PET-OMat-S (machine-learned potential) predicts that the point defect Ge$_{\mathrm{Al}}$ in MoSi2-type Au$_{2}$Al (1 out of 16) has a substitution energy E$_{sub}$ of 1.28 eV. PBEsol predicts that KBiO$_{2}$ (potassium bismuth oxide) (C2/c, #15) has a calculated maximum bandgap in the neighbourhood of the Fermi energy of 1.690 eV and a calculated energy of the lowest unoccupied state relative to the highest occupied state of 1.690 eV.